DFT results

a-HfO$_2$, reaction Hf-O + H2O → Hf-OH + H-O of one molecule with one Hf-O bond, one typical reaction site, bond length 2.2 Å, first shell of the attacked Hf: 6 O, of the leaving O: 4 Hf at 99°, 102° and 105° to the bond by r²SCAN+rVV10 (remark: a learned potential made the glass; other bonds change too; the attacked bond doesn't fully break) -> zero-point correction to the reaction energy (from the free gas and the empty glass) 0.09 eV
anatase TiO$_2$ co-doped with 2 Sc and 2 Ta on Ti sites per 8 formula units, minimum-energy configuration among those examined, no residual stress, sp. gr. P$\bar{1}$ by r²SCAN+rVV10 (remark: not checked against measurements) -> effective coordination number of Sc 5.9, largest displacement of Sc from its ideal site 0.07 Å, mean bond length of Ta 1.969 Å, shortest bond of Ta 1.907 Å, effective coordination number of Ta 5.8, largest displacement of Ta from its ideal site 0.09 Å
alpha-quartz SiO$_2$ (P3$_2$21), F–As complex (F$_{O}$–As$_{Si}$), charge 0, C1 symmetry, local vibrational mode: the only one, mainly a stretch of Si-F, in a phonon gap by HSE06 at r²SCAN's lattice (remark: its lab check passed, but had no case like this) -> harmonic wavenumber 961 cm-1
amorphous InGaZnO4, Ga atom (bonded to 6 O; 3.92 Å from the defect) at an O vacancy (charge 0; the missing O was bonded to 3 In and 1 Ga; nearest metals In at 1.7 Å, In at 2.2 Å, Ga at 2.2 Å, In at 2.3 Å and Ga at 3.5 Å) by LAK on r²SCAN geometries (remark: such values missed their lab check; a learned potential made the glass; it may ionize in a larger cell) -> quadrupole coupling C_Q of ⁷¹Ga 15.1 MHz
BH(ads) on Ni(111) by rev-vdW-DF2 (remark: this method missed its lab check) -> formation energy (against BH3(g) and H2(g)) -1.49 eV
gas-phase reaction GaCl2(NHEt) → GaCl2(NH2) + C2H4 by ωB97M-V//PBE0-D3(BJ) (remark: not checked against measurements) -> reaction enthalpy at 298 K 66.9 kJ/mol, Gibbs energy of reaction at 298 K and 1 bar 21 kJ/mol, Gibbs energy of reaction at 500 K and 1 bar -13 kJ/mol, Gibbs energy of reaction at 700 K and 1 bar -46 kJ/mol
pristine surface of amorphous Al$_2$O$_3$, surface Al atom (bonded to 4 O; 2.4 Å below the adsorbate-free surface's top heavy atom) beside reacted TiCl4 (split into Cl3Ti (on Al and O) and Cl (on Al)), coverage = 0.90/nm2 by r²SCAN+rVV10 (remark: one small patch, and a learned potential made the glass; other products may be lower) -> shortest bond length Al-O 1.73 Å, longest bond length Al-O 1.80 Å
the gas-phase dissociative electron attachment e⁻ + Ir(CO)(PMe3) → Ir(PMe3)⁻ + CO by ωB97M-V//ωB97X-D3(BJ) (remark: not checked against measurements; includes a large, rough spin-orbit shift; a ground state's spin is unsure) -> thermochemical threshold energy at 0 K 2.40 eV
Si–N scission of a water-solvated silicon nitride cluster (Si(NH$_2$)$_3$-NHSiH$_3$) by H$_3$PO$_4$ in combination with the H$_3$O⁺ cation, explicit solvation by 3 extra waters, 1 molar etchant in preassociated form, associative channel by PBE0-D3(BJ)/SMD//B3LYP-D4 (remark: this method missed its lab check; the change with temperature is unreliable; probably overstates the barrier, as another protonated group would leave first; ωB97M-V's Si-N barriers are far below those from measured etch rates) -> log10 of the Eyring rate per bond in s⁻¹ (80 °C, 1 mol/L of preassociated etchant) 6.5, log10 of the Eyring rate per bond in s⁻¹ (160 °C, 1 mol/L of preassociated etchant) 7.8
gaseous InH2(tBu), name: (tert-butyl)dihydridoindium by CCSD(T)//ωB97X-D3(BJ) (remark: not checked against measurements) -> vertical ionization energy 8.61 eV, adiabatic ionization energy 7.66 eV, vertical electron affinity 0.22 eV, adiabatic electron affinity 0.62 eV, anion vertical detachment energy 1.25 eV
Si(100)-(2×1) slab with one OH at the same end of every dimer in a row and one H at the opposite end, C atom (bonded to 2 H, C and Al; one of 3 alike) of intact adsorbed AlEt3, coverage = 0.85/nm2 by PBEsol ΔSCF on r²SCAN+rVV10 geometries (remark: not checked against measurements) -> core-level C 1s binding-energy shift (relative to C bonded to 2 H, C and Al in gaseous AlEt3) -2.28 eV
formation of the SiH$_2$I⁺/F⁻ ion pair in electron collisions with free SiH$_2$FI molecules by r²SCAN-D4//ωB97X-D3(BJ) (remark: not checked against measurements) -> thermochemical threshold energy at 0 K 10.74 eV
aqueous conversion of [Cu(NH3)(H2O)2]⁺ (distorted T-shaped, singlet) to [Cu(NH3)(H2O)]⁺ (linear, singlet), equation balanced using liquid H2O by ωB97M-V/SMD//B3LYP-D4 with no outer waters (remark: not checked against measurements) -> standard Gibbs energy change at 25 °C -2.7 kJ/mol
gas-phase ligand exchange MoH2Cp2 + AlCl3 → MoH2CpCl + AlCpCl2 by ωB97X-D3(BJ) -> Mo-Cl distance (new bond in the first product) 2.25 Å, Mo-Cl Mayer bond order (new bond in the first product) 0.99, Hirshfeld charge on the Mo in the first product 0.41 e, Al-C distance (new bond in the second product) 2.19 Å, Al-C Mayer bond order (new bond in the second product) 2.18, Hirshfeld charge on the Al in the second product 0.46 e
orthorhombic PtSi (Pnma), N substituting for Pt in an off-center position by RPBE (remark: not checked against measurements; the crystal distorts easily, so it may depend on the cell) -> formation energy relative to that of N's most stable site (extreme Pt-rich limit, where a native defect costs no energy) 0.00 eV, formation energy relative to that of N's most stable site (extreme Si-rich limit, where a native defect costs no energy) 0.00 eV, formation energy relative to that of N's most stable site (chemical potentials midway between their two extremes) 0.00 eV
short-circuited W(110)/Hf$_{0.5}$Zr$_{0.5}$O$_2$(001)/W(110) capacitor with a polar Pca2_1 film, t = 8 cation layers, cation-ordered, W (bcc) strained to lattice-match the film, abrupt monodomain model, P = 0 for cubic fluorite, 1/6 excess O per outermost cation site at the upper interface by LDA on r²SCAN+rVV10 geometries (remark: not checked against measurements; such voltages were far off in lab checks, mostly with the wrong sign) -> built-in voltage (top electron barrier minus bottom, at zero displacement field) -0.01 V